Computed values

With HSE06, we obtain for an In dopant on a Hf site next to an In dopant on a Hf site (InHf–InHf) in monoclinic HfO2 (charge -1, spin 1/2, about C1 symmetry, nucleus: In with 7 O at 2.11 to 2.31 Å, part of the defect, 2.19 Å from the atom with the most spin, mean of 2 alike) (remark: this charge is never the stable one) a quadrupole coupling eQVzz/h of ¹¹⁵In of 104 MHz, a field-gradient asymmetry η of 0.46, a net spin on the atom (in its Voronoi cell) of -0.004 electrons, a net s spin on the atom (in its PAW sphere) of -0.003 electrons and a net p spin on the atom (in its PAW sphere) of -0.004 electrons.

With r2SCAN on HSE06 geometries, we obtain for a W dopant on an In site next to a Mg dopant on a Zn site (WIn–MgZn) in InGaZnO4 (space group No. 10) (Ga and Zn ordered in rows, charge +1, spin 1, on the In site with 6 O at a mean 2.19 Å, about C1 symmetry, nucleus: In with 6 O at 2.14 to 2.24 Å, 3.34 Å from the atom with the most spin, mean of 2 alike) (remark: sensitive to the k-mesh) a quadrupole coupling eQVzz/h of ¹¹⁵In of 147 MHz and a net spin on the atom (in its Voronoi cell) of 0.021 electrons.

Calculations on a H interstitial next to a C dopant on an O site (H_i–C_O) in bixbyite In2O3 (space group No. 206) (charge 0, spin 1/2, about C1 symmetry, nucleus: In with 5 O at 2.14 to 2.26 Å and 1 C at 2.20 Å, 2.2 Å from the atom with the most spin) with HSE06 (remark: this charge is never the stable one) yield a quadrupole coupling eQVzz/h of ¹¹⁵In of -284 MHz, a field-gradient asymmetry η of 0.61, a net spin on the atom (in its Voronoi cell) of 0.014 electrons, a net s spin on the atom (in its PAW sphere) of -0.001 electrons, a net p spin on the atom (in its PAW sphere) of 0.007 electrons and a net d spin on the atom (in its PAW sphere) of 0.007 electrons.